Calculations on Ca$_2$MgWO$_6$ (calcium magnesium tungsten oxide) in #14 with HSE06 yield a calculated smallest direct gap of 4.96 eV.